crystal	case	theory	remark	ΔG_rxn at 25 °C [kJ mol⁻¹]
the aqueous reaction SiF(SiH3)3 + NH2OH → SiF(ONH2)(SiH3)2 + SiH4	undissociated molecules at 1 mol/L in pure water, no explicit solvent	PBE0-D3(BJ)/SMD//B3LYP-D4	checked against only a few measurements	-68.6